Computed values

Within HSE06+D3(BJ), a near-interface S vacancy complexed with 2 H atoms at a-HfO<sub>2</sub>/monolayer WS<sub>2</sub> (d = 1.5 Å from interface 1 into ML WS<sub>2</sub>) (remark: one site in one model; one charge is only metastable; this method missed its lab check) is found to have a transition level above valence band of monolayer WS2 (-1/-2) of 2.29 eV.